Crystal	Space group	Case	Functional	Remark	Calculated band gap [eV]
NbMoTe4	Amm2	-1.6% uniaxial strain along [100]	rev-vdW-DF2	-	0.00
Pb2ZnWO6	Fm-3m	-	LDA	-	2.55
Cs2Te5	C2/m	-	LDA	doubtful: the gap is so narrow that the bands may be crossed or inverted	0.13
Nb3Ta2Mo4	P-3m1	-	r2SCAN	-	0.00